Task: estimate the r2SCAN+U result for LiFeAsO3 (space group P1).
Answer: atomic volume 12.9 Å^3/atom

Q: What does r2SCAN+rVV10 give for LiGdMg2(BF4)8 (space group C2/m)?
A: The formation energy is -3.31 eV atom⁻¹.

Q: What does r²SCAN give for the (0001) hexagonal CoNi2 surface (space group P63/mmc) (remark: on (0001), nearest to Ni)?
A: The r²SCAN barrier height ΔE‡ for dissociating adsorbed H2S is 0.08 eV and the r2SCAN transition-state energy for H2S dissociation is -0.4 eV.

Task: estimate the r2SCAN+rVV10 result for orthorhombic Cd3ClHS3 (space group Pmn21).
Answer: D_calc 4.14 g/cc, energy above the convex hull of competing phases 86 meV per atom and cohesive energy 2.81 eV atom⁻¹

Task: estimate the r²SCAN result for the (12-32) rhombohedral AcN3W surface (space group R3m) (remark: may be polar).
Answer: surface energy σ 1.60 J m⁻²

Q: What does r²SCAN give for Cd2GeSiP4 (space group I-4)?
A: The r2SCAN high-frequency relative permittivity is 10.16.

Q: What does HSE give for trigonal Cl6Mg2Sr (space group P-31m)?
A: The calculated Eg (direct) is 6.87 eV.

Task: estimate the r²SCAN result for orthorhombic CoPt3Sn4 (space group Cmce).
Answer: maximum local moment m_max 0.85 μ_B, magnetisation μ0M 0.00 T, abs((N_↑ − N_↓)/(N_↑ + N_↓)) at EF 0.00 % and energy gain of the FM state over the most stable alternative spin configuration -8 meV per magnetic atom